First-principles data

At the HSE06 at r2SCAN's lattice level, the Hᵢ–Hᵢ pair in anatase titanium dioxide (charge +2, C2h symmetry, local vibrational mode: the highest of 4, shared by the defect's H and H) shows a harmonic frequency of 3640 1/cm.
According to binary-encounter-Bethe (BEB) theory on Hartree-Fock orbitals with an ωB97M-V threshold, gaseous Te(vinyl) (name: vinyltellurium) (remark: not checked against measurements) has a ⟨σ_ion v⟩ for Maxwellian electrons at kT_e = 2 eV of 7.6e-16 m³/s, a ⟨σ_ion v⟩ for Maxwellian electrons at kT_e = 3 eV of 4.5e-15 m³/s, a ⟨σ_ion v⟩ for Maxwellian electrons at kT_e = 5 eV of 2.2e-14 m³/s and a ⟨σ_ion v⟩ for Maxwellian electrons at kT_e = 10 eV of 9e-14 m³/s.